Compound; Symmetry; Case; Theory; Result
tetragonal Ni6CoTi; No. 123; Li_Ni defect (site 1 of 2), 1 out of 24; r2SCAN+rVV10; "density of states within about 0.4 eV of the Fermi level 0.769 states/eV per atom; spin polarisation near the Fermi level -63.78 %; net spin moment of the cell 15.66 μB; largest spin moment on one atom 2.167 μB"
chalcopyrite ZnSiAs2; I-42d; Ni substituting for Zn, 1 in 8; MACE-MPA-0 (machine-learned potential); substitution energy 0.57 eV
MgPtNiAl; F-43m; neutral Pt vacancy, 32-atom cell, from the pure elements; r2SCAN meta-GGA; defect formation energy 1.98 eV
cubic VCs2Br6; No. 225; Sb_V defect, 1 out of 4; r2SCAN meta-GGA; "net spin moment of the cell 4 μB; largest spin moment on one atom 1.434 μB"